B diffusion along the Σ11 (113)[1-10] symmetric tilt grain boundary in bcc W was studied in RPBE (remark: the same calculation in r2SCAN missed its lab check), where its segregation energy from its most stable site in bulk W (negative if bound) equals -4.12 eV.